Computed values

compound & functional & nearest Cu neighbor distance at the minimum-energy binding site [Å] & vertical adatom height in the most favourable adsorption site, referenced to the clean surface's outermost atom [Å] & Bader charge at the lowest-energy site [e] & size of the adatom's Hirshfeld spin moment at its lowest-energy binding site [Bohr magnetons] \\
\hline
adsorbed Ti monomer on compressively strained Cu(100) (3%, biaxial) & r2SCAN+rVV10 & 2.52 & 1.84 & 0.95 & 1.86 \\